First-principles data

With DFT-r2SCAN, we obtain for trigonal LaGeSbO6 [P312] a largest eigenvalue of κ_lat (r2SCAN, phonon BTE, T = 300 K) of 10.07 W m-1 K-1.
Calculations on cubic Cd3BeS4 [P-43m] with DFT-r2SCAN yield a crystal density of 4.45 g cm⁻³, a formation energy with respect to competing phases of 51 meV per atom and an atomisation energy per atom of 3.21 eV per atom.